Crystal, Functional, net change in energy since the start [eV]
"Si: the Si(001) surface with 2 As, 1 P and 1 H added, structure 9909cb", r2SCAN, -5.18
"SiC: 4H-SiC with 2 N and 1 O added, and 1 C and 1 Si removed, in charge state −1, structure c67335", PBEsol, -3.12
"HfO2: polar orthorhombic HfO2 with 1 N added and 3 O removed, in charge state −1, structure 4487e0", PBEsol, -0.03
"BN: monolayer hexagonal BN with 2 C and 1 Si added, and 1 B and 1 N removed, structure 1cf736", r2SCAN, -2.92
"AlN: AlN with 2 Ge added, and 2 Al and 1 N removed, in charge state +1, structure dce420", PBEsol, -1.07
"SiO2: α-quartz with 1 N added and 2 O removed, in charge state +1, structure 54db10", PBEsol, 0.47
"Al2O3: α-Al2O3 with 2 N added and 1 O removed, in charge state −2, structure 861e49", r2SCAN, -1.79
"GaN: the GaN(10−10) surface with 1 Mg and 1 O added, structure 3e1dbb", PBEsol, -0.52